compound & space group & functional & theoretical band gap [eV] \\
\hline
ordered Sn0.125Si0.375Ge0.5 & Amm2, no. 38 & LAK & 0.5 \\